First-principles data

| formula | symmetry | system | functional | remark | result | measured |
|---|---|---|---|---|---|---|
| NbV5 | P-3m1 | - | SCAN | - | density of states within about 0.2 eV of the Fermi level 1.585 states/eV per atom | - |
| trigonal PbZn₅Te₆ | P3m1 | - | optB88-vdW | - | theoretical band gap 0.47 eV | - |
| monoclinic FeCo₃Pt | P2₁/m | - | DFT-HSE06 | - | density of states within about 0.2 eV of the Fermi level 0.269 states/eV per atom; spin polarisation near the Fermi level -28.81 %; largest spin moment on one atom 3.421 μB | - |
| tetragonal Tl₂NiH₄ | I4/mmm | - | DFT-PBEsol | - | volume 13.0 Å³/atom | - |
| anatase (TiO₂) | - | +2.25% [001]/[100] shear strain | DD-RSH-CAM | - | theoretical band gap 4.60 eV | unstrained TiO2 (anatase, I41/amd): band gap 3.2 eV |
| trigonal ZrW₂Se₄Te₂ | P3m1 | - | r2SCAN+rVV10 | - | density of states within about 0.2 eV of the Fermi level 0.385 states/eV per atom | - |
| orthorhombic Pb₃CdSe₄ | Amm2 | - | DFT-r2SCAN | - | onset of strong absorption (10 per μm) 1.757 eV; reflectance at 589 nm 46.86 %; refractive index at 589 nm 4.870; refractive index at 193 nm 1.025; extinction coefficient at 193 nm 1.721 | - |
| chalcopyrite CdSnP₂ | - | (100)-plane biaxial strain: +2%, cell clamped out of plane | DFT-PBEsol | doubtful: the gap is so narrow that the bands may be inverted | hole mass (harmonic mean over directions) 0.058 m_e | - |